Simulation summary

Formula	Symmetry	Method	Result
SnPbNa2F6	R3, no. 146	r²SCAN	density-of-states mass of conduction electrons 1.6 mₑ; effective density of states in the conduction band at room temperature 4.9e+19 cm^-3; CB1–CB2 separation 0.57 eV; effective mass of a hole (m*_h) 4.0 mₑ; density-of-states mass m_d* for holes 11 mₑ; N_v at room temperature 9e+20 cm^-3
NaCdMnCl5	C2/c	r²SCAN+U+rVV10	density-of-states mass of conduction electrons 0.50 mₑ; effective density of states in the conduction band at room temperature 9e+18 cm^-3; separation between the lowest conduction band and the next one of the same spin 0.57 eV; effective mass of a hole (m*_h) 6.3 mₑ; density-of-states mass m_d* for holes 8.1 mₑ; N_v at room temperature 5.8e+20 cm^-3
BiI3	P-31m	r²SCAN+rVV10	density-of-states mass of conduction electrons 0.52 mₑ; effective density of states in the conduction band at room temperature 9.4e+18 cm^-3; CB1–CB2 separation 0.15 eV; effective mass of a hole (m*_h) 1.7 mₑ; density-of-states mass m_d* for holes 4.8 mₑ; N_v at room temperature 2.7e+20 cm^-3
Co6SrO11	P63/mmc, no. 194	r²SCAN+U	density-of-states mass of conduction electrons 15 mₑ; effective density of states in the conduction band at room temperature 1.5e+21 cm^-3; separation between the lowest conduction band and the next one of the same spin 0.00 eV; effective mass of a hole (m*_h) 18 mₑ; density-of-states mass m_d* for holes 11 mₑ; N_v at room temperature 9.2e+20 cm^-3
Be2CeBa2As4	C2/m, no. 12	r²SCAN+rVV10	density-of-states mass of conduction electrons 13 mₑ; effective density of states in the conduction band at room temperature 1.2e+21 cm^-3; CB1–CB2 separation 0.04 eV; effective mass of a hole (m*_h) 0.94 mₑ; density-of-states mass m_d* for holes 1.9 mₑ; N_v at room temperature 6.8e+19 cm^-3
CoCaSr3O6	R-3c, no. 167	r²SCAN+U	density-of-states mass of conduction electrons 5.6 mₑ; effective density of states in the conduction band at room temperature 3.3e+20 cm^-3; separation between the lowest conduction band and the next one of the same spin 0.00 eV; absolute energy difference between the majority- and minority-spin conduction band edges 0.08 eV; effective mass of a hole (m*_h) 3.3 mₑ; density-of-states mass m_d* for holes 2.0 mₑ
GaFr3O3	C2/m, no. 12	r²SCAN+rVV10	density-of-states mass of conduction electrons 0.26 mₑ; effective density of states in the conduction band at room temperature 3.3e+18 cm^-3; CB1–CB2 separation 1.45 eV; effective mass of a hole (m*_h) 13 mₑ; density-of-states mass m_d* for holes 15 mₑ; N_v at room temperature 1.4e+21 cm^-3
Ir2Zr2SbAs	Pm, no. 6	r²SCAN	density-of-states mass of conduction electrons 0.22 mₑ; effective density of states in the conduction band at room temperature 2.6e+18 cm^-3; CB1–CB2 separation 0.58 eV; effective mass of a hole (m*_h) 0.57 mₑ; density-of-states mass m_d* for holes 1.8 mₑ; N_v at room temperature 6e+19 cm^-3
GaSbO4	I41md, no. 109	r²SCAN	density-of-states mass of conduction electrons 0.26 mₑ; effective density of states in the conduction band at room temperature 3.2e+18 cm^-3; CB1–CB2 separation 3.22 eV; effective mass of a hole (m*_h) 1.6 mₑ; density-of-states mass m_d* for holes 1.5 mₑ; N_v at room temperature 4.7e+19 cm^-3
Zr2NpBa3O9	P-3m1, no. 164	r²SCAN	density-of-states mass of conduction electrons 16 mₑ; effective density of states in the conduction band at room temperature 1.6e+21 cm^-3; separation between the lowest conduction band and the next one of the same spin 0.09 eV; effective mass of a hole (m*_h) 17 mₑ; density-of-states mass m_d* for holes 15 mₑ; N_v at room temperature 1.4e+21 cm^-3
NpLi6O6	R-3m, no. 166	r²SCAN	density-of-states mass of conduction electrons 49 mₑ; effective density of states in the conduction band at room temperature 8.5e+21 cm^-3; separation between the lowest conduction band and the next one of the same spin 0.00 eV; density-of-states mass m_d* for holes 39 mₑ; N_v at room temperature 6.1e+21 cm^-3; energy separation to the next valence band of the same spin 0.73 eV
Ac2(CN2)S2	C2/m	r²SCAN	density-of-states mass of conduction electrons 3.5 mₑ; effective density of states in the conduction band at room temperature 1.6e+20 cm^-3; CB1–CB2 separation 0.63 eV; effective mass of a hole (m*_h) 1.3 mₑ; density-of-states mass m_d* for holes 3.0 mₑ; N_v at room temperature 1.3e+20 cm^-3
TlRh(SO4)2	C2/m	r²SCAN	density-of-states mass of conduction electrons 4.0 mₑ; effective density of states in the conduction band at room temperature 2e+20 cm^-3; CB1–CB2 separation 0.49 eV; effective mass of a hole (m*_h) 2.7 mₑ; density-of-states mass m_d* for holes 7.0 mₑ; N_v at room temperature 4.7e+20 cm^-3
NiMg2Tl3F9	P-3m1, no. 164	r²SCAN+U	density-of-states mass of conduction electrons 7.2 mₑ; effective density of states in the conduction band at room temperature 4.9e+20 cm^-3; separation between the lowest conduction band and the next one of the same spin 0.00 eV; effective mass of a hole (m*_h) 1.9 mₑ; density-of-states mass m_d* for holes 6.9 mₑ; N_v at room temperature 4.6e+20 cm^-3
ZnNa2PH	P21/m, no. 11	r²SCAN	density-of-states mass of conduction electrons 1.0 mₑ; effective density of states in the conduction band at room temperature 2.7e+19 cm^-3; CB1–CB2 separation 0.00 eV; effective mass of a hole (m*_h) 0.48 mₑ; density-of-states mass m_d* for holes 2.1 mₑ; N_v at room temperature 7.8e+19 cm^-3
GdKO2	R-3m, no. 166	r²SCAN	density-of-states mass of conduction electrons 1.5 mₑ; effective density of states in the conduction band at room temperature 4.6e+19 cm^-3; separation between the lowest conduction band and the next one of the same spin 0.52 eV; effective mass of a hole (m*_h) 3.7 mₑ; density-of-states mass m_d* for holes 8.7 mₑ; N_v at room temperature 6.5e+20 cm^-3
Cr2MnTeO8	Cmmm, no. 65	r²SCAN+U	density-of-states mass of conduction electrons 2.4 mₑ; effective density of states in the conduction band at room temperature 9.6e+19 cm^-3; separation between the lowest conduction band and the next one of the same spin 0.88 eV; effective mass of a hole (m*_h) 3.9 mₑ; density-of-states mass m_d* for holes 5.6 mₑ; N_v at room temperature 3.3e+20 cm^-3
Y3CeK4S8	R-3m, no. 166	r²SCAN+rVV10	density-of-states mass of conduction electrons 0.89 mₑ; effective density of states in the conduction band at room temperature 2.1e+19 cm^-3; separation between the lowest conduction band and the next one of the same spin 0.00 eV; absolute energy difference between the majority- and minority-spin conduction band edges 0.04 eV; density-of-states mass m_d* for holes 17 mₑ; N_v at room temperature 1.8e+21 cm^-3
C15H15BrO3	P21, no. 4	r²SCAN+rVV10	density-of-states mass of conduction electrons 11 mₑ; effective density of states in the conduction band at room temperature 8.6e+20 cm^-3; CB1–CB2 separation 0.00 eV; effective mass of a hole (m*_h) 30 mₑ; density-of-states mass m_d* for holes 19 mₑ; N_v at room temperature 2.2e+21 cm^-3
Ac3CeK4S8	R-3m, no. 166	r²SCAN+rVV10	density-of-states mass of conduction electrons 11 mₑ; effective density of states in the conduction band at room temperature 8.7e+20 cm^-3; separation between the lowest conduction band and the next one of the same spin 0.01 eV; absolute energy difference between the majority- and minority-spin conduction band edges 0.11 eV; density-of-states mass m_d* for holes 17 mₑ; N_v at room temperature 1.7e+21 cm^-3
ordered Sn0.5Ge0.5O2	Cmmm, no. 65	r²SCAN	density-of-states mass of conduction electrons 0.23 mₑ; effective density of states in the conduction band at room temperature 2.7e+18 cm^-3; CB1–CB2 separation 4.57 eV; effective mass of a hole (m*_h) 1.5 mₑ; density-of-states mass m_d* for holes 1.5 mₑ; N_v at room temperature 4.4e+19 cm^-3
Na2K4TeO6	P21/c, no. 14	r²SCAN	density-of-states mass of conduction electrons 0.46 mₑ; effective density of states in the conduction band at room temperature 7.8e+18 cm^-3; CB1–CB2 separation 1.36 eV; effective mass of a hole (m*_h) 14 mₑ; density-of-states mass m_d* for holes 12 mₑ; N_v at room temperature 1e+21 cm^-3
TlPO3	P21/c	r²SCAN	density-of-states mass of conduction electrons 0.95 mₑ; effective density of states in the conduction band at room temperature 2.3e+19 cm^-3; CB1–CB2 separation 0.42 eV; effective mass of a hole (m*_h) 4.0 mₑ; density-of-states mass m_d* for holes 5.1 mₑ; N_v at room temperature 2.9e+20 cm^-3
SnS2C2N2	P-1, no. 2	r²SCAN+rVV10	density-of-states mass of conduction electrons 1.9 mₑ; effective density of states in the conduction band at room temperature 6.5e+19 cm^-3; CB1–CB2 separation 0.52 eV; effective mass of a hole (m*_h) 1.1 mₑ; density-of-states mass m_d* for holes 2.6 mₑ; N_v at room temperature 1.1e+20 cm^-3
ordered Cs0.75K0.25F	Cmmm, no. 65	r²SCAN	density-of-states mass of conduction electrons 0.53 mₑ; effective density of states in the conduction band at room temperature 9.7e+18 cm^-3; CB1–CB2 separation 0.19 eV; effective mass of a hole (m*_h) 2.2 mₑ; density-of-states mass m_d* for holes 8.7 mₑ; N_v at room temperature 6.4e+20 cm^-3
Al2LiPN4	I-42m, no. 121	r²SCAN	density-of-states mass of conduction electrons 0.40 mₑ; effective density of states in the conduction band at room temperature 6.5e+18 cm^-3; CB1–CB2 separation 1.63 eV; effective mass of a hole (m*_h) 1.7 mₑ; density-of-states mass m_d* for holes 4.6 mₑ; N_v at room temperature 2.5e+20 cm^-3
FrO8	Immm, no. 71	r²SCAN	density-of-states mass of conduction electrons 3.6 mₑ; effective density of states in the conduction band at room temperature 1.7e+20 cm^-3; separation between the lowest conduction band and the next one of the same spin 0.18 eV; absolute energy difference between the majority- and minority-spin conduction band edges 0.15 eV; effective mass of a hole (m*_h) 20 mₑ; density-of-states mass m_d* for holes 7.8 mₑ
C8H6N6O5	P-1, no. 2	r²SCAN+rVV10	density-of-states mass of conduction electrons 4.6 mₑ; effective density of states in the conduction band at room temperature 2.5e+20 cm^-3; CB1–CB2 separation 0.13 eV; effective mass of a hole (m*_h) 7.9 mₑ; density-of-states mass m_d* for holes 6.0 mₑ; N_v at room temperature 3.7e+20 cm^-3
LaBi2TaO7	Imma	r²SCAN	density-of-states mass of conduction electrons 1.6 mₑ; effective density of states in the conduction band at room temperature 4.9e+19 cm^-3; CB1–CB2 separation 0.10 eV; effective mass of a hole (m*_h) 2.5 mₑ; density-of-states mass m_d* for holes 3.3 mₑ; N_v at room temperature 1.5e+20 cm^-3
SnIn3Rb3O8	R-3m, no. 166	r²SCAN	density-of-states mass of conduction electrons 0.34 mₑ; effective density of states in the conduction band at room temperature 5e+18 cm^-3; CB1–CB2 separation 2.32 eV; effective mass of a hole (m*_h) 3.3 mₑ; density-of-states mass m_d* for holes 4.8 mₑ; N_v at room temperature 2.6e+20 cm^-3
PaTh9O20	P-1, no. 2	r²SCAN	density-of-states mass of conduction electrons 5.7 mₑ; effective density of states in the conduction band at room temperature 3.4e+20 cm^-3; separation between the lowest conduction band and the next one of the same spin 0.11 eV; absolute energy difference between the majority- and minority-spin conduction band edges 0.19 eV; density-of-states mass m_d* for holes 13 mₑ; N_v at room temperature 1.2e+21 cm^-3
CsKTcI6	P312	r²SCAN+rVV10	density-of-states mass of conduction electrons 11 mₑ; effective density of states in the conduction band at room temperature 9.5e+20 cm^-3; separation between the lowest conduction band and the next one of the same spin 0.01 eV; effective mass of a hole (m*_h) 28 mₑ; density-of-states mass m_d* for holes 12 mₑ; N_v at room temperature 1.1e+21 cm^-3